Formula & Space group & Case & Method & Result \\
\hline
rhombohedral KYS2 & #166 & at the lattice parameters of KLaS2 & DFT-PBEsol & mean distance to the nearest neighbour 2.941 Å; mean distance from the Y site to its 6 nearest neighbours 2.820 Å \\
tetragonal K4WO5 & #79 & +2% biaxial strain in (110), no Poisson relaxation & hybrid DFT (HSE06) & mean distance to the nearest neighbour 2.165 Å; shortest distance from W to its first shell of neighbours 1.794 Å; longest distance from W to its first shell of neighbours 1.895 Å \\
B11 TiAu & - & uniaxial ε_[001] = +1.6%, ε_⊥ = 0 & DFT (r2SCAN) & mean distance to the nearest neighbour 2.732 Å; shortest distance from Au to its first shell of neighbours 2.732 Å; longest distance from Au to its first shell of neighbours 3.327 Å \\
YCrRh6 & P4/mmm & on the lattice of YCrPt6 & DFT-PBEsol & mean distance to the nearest neighbour 2.686 Å; mean distance from the Rh site to its 12 nearest neighbours 2.808 Å \\